Simulation summary

## monoclinic zirconium(IV) oxide (space group P21/c), niobium at the zirconium position, charge -1, spin 1, about C1 symmetry, nucleus: O with 3 Zr at 2.14 to 2.22 Å and 1 Nb at 2.27 Å, 2.27 Å from the atom with the most spin
r²SCAN on HSE06 geometries results
remark: in a test radical the isotropic part was over 25% off the all-electron value
¹⁷O Fermi contact term: -0.88 MHz
anisotropic ¹⁷O hyperfine coupling constant b (A∥ = a + 2b): 0.85 MHz

## a-Ga-Zn-O (cation ratio Ga:Zn = 2:1), Zn atom (bonded to 4 O at 1.90 to 2.04 Å), melt-quench model no. 7, without defects
LAK on r²SCAN geometries results
remark: such values missed their lab check; a learned potential made the glass
⁶⁷Zn quadrupolar coupling constant C_Q: 25.2 MHz

## α-cristobalite SiO2(101) slab bearing 4.9 single silanols (≡Si-OH) per square nanometer of surface, band of the O-H stretch of weakly hydrogen-bonded OH bonded to Si (one mode per cell) at the reacting site after the step O-MoCl4* + H2S → O-MoCl3(SH)* + HCl (earlier: MoCl5 binds at O-H and loses Cl as HCl), supercell cross-section 1.6 nm²
rev-vdW-DF2 results
remark: not checked against measurements; the product may have lower forms
IR intensity per cell with the field normal to the surface: 20 km/mol

## orthorhombic NiGe (nickel monogermanide) (space group Pnma), MnP structure with b < a < c, sheared on the (010) plane in the [100] direction, remaining stresses relaxed to zero
r²SCAN results
strain normal to the shear plane at 18.6% shear strain: 6.7 %
strain normal to the shear plane at 21% shear strain: 8.6 %

## C-doped Si3Ge (P-4m2, 1.56% of Ge sites substituted, 1.9×10²⁰ cm⁻³), periodically doped ordered alloy, neutral impurities, r2SCAN cell parameters from before doping, excluding SOC
LAK on r²SCAN geometries results
remark: the same calculation in HSE06 missed its lab check
calculated doped-minus-undoped band gap difference using the host-like band edges: 0.003 eV

## Br in place of one Si atom 2.8 Å below the Si/Ti-terminated C54-TiSi2(131) surface, axes a < b < c
rev-vdW-DF2 results
remark: this method missed its lab check on pure metals
E_sub (Br from HBr(g) − ½H2(g), Si to Si(s)): 1.68 eV
solute segregation energy (zero at the corresponding site 4.6 Å deep, negative where this site is more stable): 0.05 eV

## tetragonal WSi2 (tungsten silicide) (space group I4/mmm), interstitial gallium atom
optB86b-vdW on r²SCAN geometries results
remark: not checked against measurements; may not be converged with the cell's size; a lower, disordered structure isn't counted; it pushes an atom of Si off its site
E_sol(Ga) vs. bulk Ga: 6.14 eV

## the reaction SiH2I2* → SiH2I* + I* on Si-terminated PtSi(011) (axes b < a < c) precovered with 15.8 Si per nm², 1.58 nm² cell
r²SCAN+rVV10//rev-vdW-DF2 results
remark: the same calculation in rev-vdW-DF2 missed its lab check on clean surfaces' barriers; the search may have missed a lower arrangement of the layer
forward barrier Ea,fwd, referenced to the adsorbed reactant: 0.25 eV
transition-state level on the energy profile, with the gas-phase reactant as zero: -0.38 eV

## the reaction MoF5* → MoF4* + F* on Mo/Si-terminated tetragonal MoSi2(110)
harmonic transition-state theory on r²SCAN+rVV10//rev-vdW-DF2 results
remark: the same calculation in rev-vdW-DF2 missed its lab check on barriers; it probably has a faster way to split
base-10 logarithm of the forward reaction rate constant in s⁻¹ at 200 °C: 9.3
base-10 logarithm of the forward reaction rate constant in s⁻¹ at 300 °C: 10.0
base-10 logarithm of the forward reaction rate constant in s⁻¹ at 400 °C: 10.5
log10 kb (s⁻¹ per site, unit coverages) at 300 °C: 4.0
reactive sticking coefficient at 300 °C (log10): 0.0

## pristine InP(110) surface, etch step (*Br)(*P)InBr2 → the surface without it + InBr3(g) (InBr3 leaving; once the site has reacted with 3 Br2), 1.47 nm^2 surface supercell
HSE06-D3(BJ)//r²SCAN+rVV10 results
remark: not checked against measurements; it's only for a move to another site; the saddle may be that of another motion
kinetic barrier: 0.57 eV
reverse barrier height referenced to an intermediate: 1.35 eV
overall energy barrier, desorption included (largest energy rise from any state to any later state): 2.57 eV

## corundum (aluminum(III) oxide), interstitial gold atom, charge 0, spin 1/2, about C1 symmetry, nucleus: Al with 5 O at 1.77 to 1.99 Å, 2.41 Å from the atom with the most spin
PBEsol on HSE06 geometries results
remark: this charge is never the stable one; the isotropic part lacks core polarization
isotropic component of the aluminum-27 hyperfine interaction: 65.5 MHz
b(²⁷Al) = (A∥ − A_iso)/2: 3.88 MHz

## gaseous GeMeF3, name: trifluoro(methyl)germane
G0W0@ωB97X-D3(BJ)//ωB97X-D3(BJ) results
binding energy of occupied level 1, counted from the highest, with levels of like energy grouped: 13.5 eV
binding energy of occupied level 2, counted from the highest, with levels of like energy grouped: 15.1 eV
binding energy of occupied level 3, counted from the highest, with levels of like energy grouped: 15.6 eV
binding energy of occupied level 4, counted from the highest, with levels of like energy grouped: 15.9 eV
binding energy of occupied level 5, counted from the highest, with levels of like energy grouped: 16.5 eV
binding energy of occupied level 6, counted from the highest, with levels of like energy grouped: 17.1 eV

## gaseous Mg4(OiPr)4(Me)4 in the saturated vapor over solid Mg4(OiPr)4(Me)4, molecular crystal in the P2/c structure, primitive cell of 2 formula units
rev-vdW-DF2 results
remark: this method missed its lab check on differences between like compounds; melting and decomposition are ignored; this method overstates metal-organics' vapor pressures, on average over tenfold; this functional's sublimation energies depend on the pseudopotentials
molar fraction at a saturation vapour pressure of 1 Torr: 1

## reaction Cu(acac)2(g) + [Al(N(CH3)2)3]2(g) → Cu(s) + 2 Al(N(CH3)2)2(acac)(g) + 2 CH3NCH2(g) + H2(g), acac: acetylacetonate
rev-vdW-DF2 results
remark: this method missed its lab check, putting depositions too far uphill
reaction energy (electronic): -0.10 eV
reaction free energy ΔG(T = 200 °C, pi = 1 bar for each gas): -2.88 eV
reaction free energy ΔG(T = 300 °C, pi = 1 bar for each gas): -3.37 eV
reaction free energy ΔG(T = 400 °C, pi = 1 bar for each gas): -3.86 eV

## Ga2O3 in the amorphous phase, O atom (bonded to 3 Ga; 2.07 Å from the defect) at an O vacancy (charge +2; the missing O was bonded to 4 Ga; nearest metals Ga at 2.1 Å, Ga at 2.2 Å, Ga at 2.3 Å, Ga at 2.5 Å and Ga at 3.4 Å)
HSE06 on r²SCAN geometries results
remark: such values missed their lab check; a learned potential made the glass
nuclear quadrupole coupling constant C_Q of ¹⁷O: 5.07 MHz

## gaseous SnCl4(NH3), name: amminetetrachlorotin
binary-encounter-Bethe (BEB) theory on G0W0 levels//ωB97X-D3(BJ) results
remark: this method missed its lab check
σ_max (total electron-impact ionization): 20.4 Å²

## single Os atom adsorbed on the pristine β-Si3N4(0001) surface
r²SCAN+rVV10 results
remark: this method missed its lab check on barriers; the surface is metastable, as it has a lower form
Ed (hopping, easiest direction): 2.941 eV

## cubic CoAl (cobalt monoaluminide) (space group Pm-3m), pure shear stress on the (110) plane in the [1-11] direction
r²SCAN results
remark: this method missed its lab check; run without spin, though a magnetic state lies lower at the highest stress
ideal shear strength (first maximum of the true stress): 16.2 GPa
theoretical shear strength normalised by the shear modulus: 0.130

## AlN(10-10) surface with every topmost Al capped by one NH2 and every topmost N by one H, N atom (in H7N3Ta; bonded to 2 H and Ta; one of 2 alike) of the adsorbed product of the step N-H* + N-Ta(NH2)4* → (N)2Ta(NH2)3* + NH3 (earlier: TaCl5 binds at N-H and loses Cl as HCl, then NH3 replaces the grafted group's Cl with NH2, releasing HCl (four times)), surface coverage 1.08 nm⁻²
HSE06 ΔSCF on r²SCAN+rVV10 geometries results
remark: not checked against measurements; one NH2 had gained or lost an atom beforehand, which the equation doesn't show; the product may have lower forms
ΔBE(N 1s) vs. gas-phase NH3 (reference N bonded to 3 H): -3.12 eV

## amorphous In-Ga-Zn-O (In:Ga:Zn = 3:2:1), O atom (of a hydroxyl; neighbours Zn at 2.20 Å (which has 4 O), In at 2.24 Å (6 O), In at 2.26 Å (5 O); H at 0.968 Å; 0.97 Å from the defect) at interstitial H (charge -1; as a hydroxyl; nearest metals In at 2.6 Å, Zn at 2.6 Å, In at 2.7 Å, Ga at 2.8 Å and Ga at 3.0 Å)
r²SCAN results
remark: not checked against measurements; a learned potential made the glass; it may ionize in a larger cell; metals trap two of the electrons, and in HSE06 such forms are almost never as stable as charge +1; without the cell's charged background, about 0.2 eV higher per unit of positive charge; with the core hole its sign may differ
initial-state oxygen 1s core-electron binding energy minus its mean value in the film without defects: 0.82 eV
defect-induced initial-state shift in the O 1s binding energy of the same atom: 0.90 eV

## SrO-terminated tetragonal SrTiO3(001), hydroxylated and reconstructed, with bridging OH (two Sr each) and lattice OH, and Br in place of 0.8 OH per nm², 1.21 nm^2 surface supercell
RPBE//r²SCAN+rVV10 results
vacuum level shift relative to the unmodified surface, referenced to the electrostatic potential deep in the slab: 0.82 eV

## reaction Ru(EtCp)2(g) + 31/2 O2(g) → Ru(s) + 14 CO2(g) + 6 H2(g) + 3 H2O(g)
ωB97M-V with measured sublimation enthalpies results
remark: this method missed its lab check
reaction enthalpy at 298 K: -64.24 eV

## O/Cl-Ge(111) (one Cl atop every surface Ge, 0.8 O per nm²), removal of one surface atom as GeCl(g), 1.25 nm^2 surface supercell
rev-vdW-DF2//r²SCAN+rVV10 results
remark: not checked against measurements; a rebuilt layer, which a real surface needn't reach; an upper bound
removal energy at the easiest site found, with any ligands taken from the surface: 2.71 eV

## F-covered anatase TiO2(101) surface with 5.2 nm⁻² terminal and 5.2 nm⁻² bridging F, O atom (bonded to C, and to Ti of the surface) of intact adsorbed HCOOH, surface coverage 0.86 nm⁻²
PBEsol ΔSCF on r²SCAN+rVV10 geometries results
remark: not checked against measurements
O 1s core-level shift (CLS) from the line of O bound to C in gas-phase HCOOH: 0.37 eV